| Crystal | Symmetry | Method | Volume per atom [Å³/atom] |
|---|---|---|---|
| rhombohedral lead rhodium fluoride (PbRhF6) | R-3m | SevenNet-0 (machine-learned potential) | 14 |